Computed values

The reaction [C6H17N2Si]* + RuCpEt(CO)2 → [C6H17N2Si]Ru(C5H5)Et(CO)* + CO (RuCpEt(CO)2 = dicarbonyl(cyclopentadienyl)(ethyl)ruthenium) at a full inhibitor layer of bis(dimethylamino)dimethylsilane (bound by SiMe2(NMe2)2 → SiC6H17N2* + ½ H2; 1.9 per nm²) on bare (0001) face of ruthenium (1.57 nm² supercell, gas pressure 10 Pa) was studied in transition-state theory on r2SCAN+rVV10 (remark: not checked against measurements; an unconfirmed saddle; with estimated vibrations), where its log10 of the net turnover frequency in s⁻¹ at 150 °C, neglecting competing reactions equals -23.5, its log10 of the net turnover frequency in s⁻¹ at 250 °C, neglecting competing reactions equals -19.5 and its log10 of the net turnover frequency in s⁻¹ at 350 °C, neglecting competing reactions equals -16.9.
The reaction O-H* + Ti(NMe2)4 → O-Ti(NMe2)3* + HNMe2 (Ti(NMe2)4 = tetrakis(dimethylamido)titanium) at a full inhibitor layer of acetic acid (bound by AcOH + OH* → C2H3O2* + H2O; 3.4 per nm²), less one molecule per cell, on amorphous SiO2 with 4.1 OH per nm² (1.45 nm² cell, gas at 10 Pa) was studied in transition-state theory on r2SCAN+rVV10 (remark: not checked against measurements; from a constrained structure, not a true saddle; one patch of a glass that a learned potential made; the separated products may be too high; the slab has a lower form; with estimated vibrations), where its log10 of the net turnover frequency in s⁻¹ at 150 °C, neglecting competing reactions equals 3.1, its log10 of the net turnover frequency in s⁻¹ at 250 °C, neglecting competing reactions equals 1.6 and its log10 of the net turnover frequency in s⁻¹ at 350 °C, neglecting competing reactions equals 0.5.
The reaction [C6H6N]* + Ru(tmm)(CO)3 → [C6H6N]Ru(tmm)(CO)2* + CO (Ru(tmm)(CO)3 = tricarbonyl(trimethylenemethane)ruthenium) at a full inhibitor layer of aniline (bound by aniline + OH* → C6H6N* + H2O; 4.5 per nm²), less one molecule per cell, on a-Al2O3 with a surface OH coverage of 7.2 per nm² (1.11 nm² supercell, gas pressure 10 Pa) was studied in transition-state theory on ωB97M-V//r2SCAN+rVV10 (remark: not checked against measurements; an unconfirmed saddle; one patch of a glass that a learned potential made; the slab has a lower form; with estimated vibrations), where its log10 of the net turnover frequency in s⁻¹ at 150 °C, neglecting competing reactions equals -14.0, its log10 of the net turnover frequency in s⁻¹ at 250 °C, neglecting competing reactions equals -11.7 and its log10 of the net turnover frequency in s⁻¹ at 350 °C, neglecting competing reactions equals -10.1.
The reaction MoOF4 → MoOF3* + F* at a full inhibitor layer of butanethiol (bound by BuSH → C4H9S* + ½ H2; 5.9 per nm²) on bare Mo(110) (1.54 nm² cell, gas at 10 Pa) was studied in transition-state theory on r2SCAN+rVV10 (remark: not checked against measurements; from a constrained structure, not a true saddle; the adsorbed precursor is ionized, so this holds only at about one per cell; the inhibitors move aside, over an unknown barrier; the product can fall back, so it assumes a further step that takes 1 s; the top may be a constrained point on the way into the layer; with estimated vibrations), where its log10 of the net turnover frequency in s⁻¹ at 250 °C, neglecting competing reactions equals -2.7, its log10 of the net turnover frequency in s⁻¹ at 400 °C, neglecting competing reactions equals -2.2 and its log10 of the net turnover frequency in s⁻¹ at 550 °C, neglecting competing reactions equals -3.7.
Within transition-state theory on r2SCAN+rVV10, the reaction C4H10N* → C4H9* + HN* at a full inhibitor layer of butylamine (bound by BuNH2 → C4H10N* + ½ H2; 6.1 per nm²) on bare (110) face of tungsten (slab cell with a surface area of 1.48 nm²) (remark: this method missed its lab check on layers' densities and losses; the loss may only thin the layer; the product can fall back, so it assumes a further step that takes 1 s; the products may lie far above their lowest places; with estimated vibrations) is found to have a log10 of the net turnover frequency in s⁻¹ at 150 °C, neglecting competing reactions of -2.8, a log10 of the net turnover frequency in s⁻¹ at 250 °C, neglecting competing reactions of 0.4, a log10 of the net turnover frequency in s⁻¹ at 350 °C, neglecting competing reactions of 2.5 and a log10 of the net turnover frequency in s⁻¹ at 450 °C, neglecting competing reactions of 3.4.
Within transition-state theory on optB88-vdW//r2SCAN+rVV10, the reaction Ru(tmm)(CO)3 → Ru(tmm)(CO)2* + CO* (Ru(tmm)(CO)3 = tricarbonyl(trimethylenemethane)ruthenium) at a full inhibitor layer of CF3COOH (bound by CF3COOH → C2O2F3* + ½ H2; 6.1 per nm²), less one molecule per cell, on bare (111) face of copper (1.48 nm² supercell, gas pressure 10 Pa) (remark: not checked against measurements; a surface atom is drawn up, over an unknown barrier; an unconfirmed saddle; the inhibitors move aside, over an unknown barrier; the product can fall back, so it assumes a further step that takes 1 s; with estimated vibrations) is found to have a log10 of the net turnover frequency in s⁻¹ at 150 °C, neglecting competing reactions of -19.0, a log10 of the net turnover frequency in s⁻¹ at 250 °C, neglecting competing reactions of -17.9 and a log10 of the net turnover frequency in s⁻¹ at 350 °C, neglecting competing reactions of -17.1.
The reaction [C4H8O]* + Ru(PhEt)(Et-chd) → [C4H8O]Ru(PhEt)* + Et-chd (Ru(PhEt)(Et-chd) = (1-ethyl-1,4-cyclohexadiene)(ethylbenzene)ruthenium) at a full inhibitor layer of butanal (bound by butanal → C4H8O*; 0.9 per nm²) on amorphous Si3N4, surface groups: 4.3 NH2/nm² + 4.3 NH/nm² (1.16 nm² supercell, gas pressure 10 Pa) was studied in transition-state theory on optB88-vdW//r2SCAN+rVV10 (remark: not checked against measurements; a spectator ligand has slipped on or left its metal; from a constrained structure, not a true saddle; its edge-sharing tetrahedra may be unusually reactive; one patch of a glass that a learned potential made; the constraint may raise the top; the slab has a lower form; with estimated vibrations), where its log10 of the net turnover frequency in s⁻¹ at 150 °C, neglecting competing reactions equals -28.1, its log10 of the net turnover frequency in s⁻¹ at 250 °C, neglecting competing reactions equals -22.6 and its log10 of the net turnover frequency in s⁻¹ at 350 °C, neglecting competing reactions equals -18.9.
The reaction O-H* + Hf(NMe2)4 → O-Hf(NMe2)3* + HNMe2 (Hf(NMe2)4 = tetrakis(dimethylamido)hafnium) at a full inhibitor layer of methoxytrimethylsilane (bound by SiMe3(OMe) + H* → SiC3H9* + CH4O; 2.5 per nm²), less one molecule per cell, on a-HfO2 with a surface OH coverage of 6.7 per nm² (1.19 nm² supercell, gas pressure 10 Pa) was studied in transition-state theory on r2SCAN+rVV10 (remark: not checked against measurements; from a constrained structure, not a true saddle; one patch of a glass that a learned potential made; with estimated vibrations), where its log10 of the net turnover frequency in s⁻¹ at 150 °C, neglecting competing reactions equals 4.1, its log10 of the net turnover frequency in s⁻¹ at 250 °C, neglecting competing reactions equals 4.1 and its log10 of the net turnover frequency in s⁻¹ at 350 °C, neglecting competing reactions equals 3.6.
Within transition-state theory on optB88-vdW//r2SCAN+rVV10, the reaction Ru(tmm)(CO)3 → Ru(tmm)(CO)2* + CO* (Ru(tmm)(CO)3 = tricarbonyl(trimethylenemethane)ruthenium) at a full inhibitor layer of butylamine (bound by BuNH2 → C4H10N* + ½ H2; 5.6 per nm²) on bare TiN(100) slab (1.78 nm² supercell, gas pressure 10 Pa) (remark: not checked against measurements; from a constrained structure, not a true saddle; its electronic state is in doubt; the final products' energy is unknown; with estimated vibrations) is found to have a log10 of the net turnover frequency in s⁻¹ at 150 °C, neglecting competing reactions of -46.3, a log10 of the net turnover frequency in s⁻¹ at 250 °C, neglecting competing reactions of -37.9 and a log10 of the net turnover frequency in s⁻¹ at 350 °C, neglecting competing reactions of -32.2.
The reaction O-H* + MoO2Cl2 → O-MoOCl2(OH)* at a full inhibitor layer of ethanol (bound by EtOH + OH* → C2H5O* + H2O; 4.7 per nm²), less one molecule per cell, on a-Ta2O5 with a surface OH coverage of 4.7 per nm² (1.27 nm² supercell, gas pressure 10 Pa) was studied in transition-state theory on r2SCAN+rVV10 (remark: not checked against measurements; one patch of a glass that a learned potential made; the product can fall back, so it assumes a further step that takes 1 s; the slab has a lower form; with estimated vibrations), where its log10 of the net turnover frequency in s⁻¹ at 250 °C, neglecting competing reactions equals -7.5, its log10 of the net turnover frequency in s⁻¹ at 400 °C, neglecting competing reactions equals -8.9 and its log10 of the net turnover frequency in s⁻¹ at 550 °C, neglecting competing reactions equals -9.8.